First-principles data

cubic zirconium nitride was studied in PET-MAD (a learned potential that was trained on r²SCAN), at its own relaxed structure and not DFT's, where its heat of formation equals -1.95 eV per atom. Experiment gives it a formation enthalpy of -87 kcal/mol, or -1.89 eV/atom (298 K).